DFT results

* α-Al2O3 (R-3c), defect pair of a Ca dopant on an Al site and a C dopant on an O site (CaAl–CO), charge -1, spin 1, about C1 symmetry, nucleus: O with 4 Al at 1.85 to 2.01 Å, 2.63 Å from the atom with the most spin: HSE06 principal ¹⁷O hyperfine value (smallest in size) -8.21 MHz, principal ¹⁷O hyperfine value (middle in size) -8.45 MHz, principal ¹⁷O hyperfine value (largest in size) -20.5 MHz, core-polarization part of the isotropic ¹⁷O hyperfine coupling 3.02 MHz
* baddeleyite-type HfO2, defect pair of the H interstitial and a W dopant on a Hf site (H_i–W_Hf), charge -1, spin 1, about C1 symmetry, nucleus: O with 3 Hf at 2.07 to 2.16 Å and 1 W at 2.67 Å, 2.67 Å from the atom with the most spin: HSE06 principal ¹⁷O hyperfine value (smallest in size) -16.7 MHz, principal ¹⁷O hyperfine value (middle in size) -17.6 MHz, principal ¹⁷O hyperfine value (largest in size) -26.4 MHz, core-polarization part of the isotropic ¹⁷O hyperfine coupling 2.40 MHz